sapphire (aluminum oxide), Sr atom occupying an Al lattice site; HSE06; shortest Sr–O bond length, q = +1: 2.15 Å; displacement of Sr from the lattice site in charge state +1: 0.50 Å; shortest Sr–O bond length, q = 0: 2.13 Å; displacement of Sr from the lattice site in charge state 0: 0.51 Å; shortest Sr–O bond length, q = -1: 2.13 Å; displacement of Sr from the lattice site in charge state -1: 0.48 Å
cassiterite (tin dioxide), Sr atom occupying a Sn lattice site; DD-RSH-CAM; shortest Sr–O bond length, q = +4: 2.23 Å; displacement of Sr from the lattice site in charge state +4: 0.96 Å; shortest Sr–O bond length, q = +2: 2.20 Å; displacement of Sr from the lattice site in charge state +2: 0.56 Å; shortest Sr–O bond length, q = +1: 2.19 Å; displacement of Sr from the lattice site in charge state +1: 0.49 Å
ZnInGaO4 [R3m], Sr on Zn's site; r2SCAN (remark: this charge state isn't settled); shortest Sr–O bond length, q = 0: 2.24 Å; displacement of Sr from the lattice site in charge state 0: 0.09 Å